Compound & Space group & System & Functional & Calculated smallest direct gap [eV] \\
\hline
tetragonal AlB$_{2}$N$_{3}$ & I$\bar{4}$m2 & biaxial ε$_{∥}$ = -1.6%, (001) plane & PBE0@PBE & 5.812 \\